Computed values

| crystal | space group | functional | result |
|---|---|---|---|
| Sr₁₂As₅N₂ | No. 12 | r²SCAN+rVV10 | cell volume per atom 32.7 A^3/atom |
| C₈H₂₀BiCuI₅N | No. 2 | r²SCAN+rVV10 | average N Bader charge -0.99 e; average H Bader charge 0.04 e; average Bi Bader charge 1.18 e; average Cu Bader charge 0.38 e; average C Bader charge 0.11 e; average I Bader charge -0.45 e |
| Hf6MnRu5 | Immm | r2SCAN | ratio of absorption cross-section to particle volume for a small sphere suspended in water at wavelengths of 400 to 700 nm 9.5 μm²/μm³; ratio of absorption cross-section to particle volume for a small sphere suspended in water at wavelengths of 700 to 1350 nm 4.1 μm²/μm³ |
| Ta₃W | No. 123 | r2SCAN | first-neighbor distance r(Ta–Ta) 2.83 Å; closest Ta–W contact distance 2.83 Å |